Calculated properties

Crystal	Space group	System	Method	Remark	log₁₀ D (D in m²/s) at 100 °C	log₁₀ D (D in m²/s) at 400 °C	log₁₀ D (D in m²/s) at 800 °C	Diffusion E_a (local Arrhenius slope, 400 °C) [eV]	log10 of the diffusion pre-exponential factor D_0 (m²/s) at 400 °C
WSi2 (tungsten silicide)	I4/mmm	interstitial helium diffusion, direction of minimum diffusion coefficient: [001]	r²SCAN + harmonic transition-state theory	not checked against measurements; most of the impurity would be trapped at vacancies, so a measured diffusivity would be lower	-24.9	-16.1	-12.1	1.45	-5.3
Ta4N3	I4/mmm	interstitial hydrogen diffusion, in the (001) plane, along the overall fastest direction, excluding tunneling	r²SCAN + harmonic transition-state theory	not checked against measurements	-45.7	-27.7	-19.5	2.97	-5.5
V2AlC	P63/mmc	O migration by the interstitial mechanism, in the fastest direction, within the (001) plane	RPBE + harmonic transition-state theory on rescaled r²SCAN geometries and vibrations	not checked against measurements; one saddle of the network is mostly a move of host atoms, with an assumed prefactor	-30.7	-19.7	-14.6	1.84	-6.0
Ti2N (dititanium nitride)	P42/mnm	interstitial bromine diffusion, along [001], the fastest diffusion direction	r²SCAN + harmonic transition-state theory	not checked against measurements; the small cell strains the saddle, raising its energy; one saddle of the network is mostly a move of host atoms, with an assumed prefactor; rough, as the barrier is comparable to kT	-8.6	-8.1	-7.9	0.08	-7.5
TiSi (titanium monosilicide)	Pnma	interstitial helium diffusion, direction of minimum diffusion coefficient: [001]	RPBE + harmonic transition-state theory on rescaled r²SCAN geometries and vibrations	not checked against measurements	-18.7	-13.3	-10.8	0.89	-6.6
Ta	P42/mnm	S migration by the interstitial mechanism, in the fastest direction, along [001]	RPBE + harmonic transition-state theory on rescaled r²SCAN geometries and vibrations	not checked against measurements	-19.2	-13.4	-10.8	0.95	-6.3
TiAl3 (titanium trialuminide)	I4/mmm	interstitial phosphorus diffusion, via kick-out of Al by P, along the fastest diffusion direction, [001]	PBEsol + harmonic transition-state theory on rescaled r²SCAN geometries and vibrations	not checked against measurements; most of the impurity would be trapped at vacancies, so a measured diffusivity would be lower	-22.9	-15.2	-11.6	1.28	-5.5
MoSi2	I4/mmm	Cl migration by the interstitial mechanism, on the way Cl takes a site of Si and pushes that atom out, in the fastest direction, within the (001) plane	RPBE + harmonic transition-state theory on rescaled r²SCAN geometries and vibrations	not checked against measurements; one saddle of the network is mostly a move of host atoms, with an assumed prefactor; most of the impurity would be trapped at vacancies, so a measured diffusivity would be lower	-23.6	-15.9	-12.4	1.28	-6.3
Ti3SiC2 (titanium silicocarbide)	P63/mmc	interstitial hydrogen diffusion, excluding tunneling effects, slowest principal axis of D, parallel to [001]	r²SCAN + harmonic transition-state theory	not checked against measurements	-24.4	-15.9	-12.2	1.37	-5.7
Pd (palladium)	Fm-3m	interstitial helium diffusion	r²SCAN+rVV10 + harmonic transition-state theory on rescaled r²SCAN geometries and vibrations	not checked against measurements; run without spin, though r2SCAN would give the crystal moments; rough, as the barrier is comparable to kT; most of the impurity would be trapped at vacancies, so a measured diffusivity would be lower	-8.2	-8.0	-8.0	0.01	-7.9
TaSi2 (tantalum disilicide)	P6222	interstitial carbon diffusion, along [001], the fastest diffusion direction	RPBE + harmonic transition-state theory on rescaled r²SCAN geometries and vibrations	not checked against measurements; most of the impurity would be trapped at vacancies, so a measured diffusivity would be lower	-15.3	-11.1	-9.1	0.70	-5.8
TiAlN2	I41/amd	interstitial boron diffusion, via kick-out of N by B, along [001], the slowest diffusion direction	r²SCAN + harmonic transition-state theory	not checked against measurements; most of the impurity would be trapped at vacancies, so a measured diffusivity would be lower	-18.2	-12.7	-10.2	0.92	-5.9
V2N (divanadium nitride)	P-31m	interstitial oxygen diffusion, direction of minimum diffusion coefficient: [001]	PBEsol + harmonic transition-state theory on rescaled r²SCAN geometries and vibrations	not checked against measurements; one saddle of the network is mostly a move of host atoms, with an assumed prefactor	-43.1	-26.7	-19.2	2.71	-6.4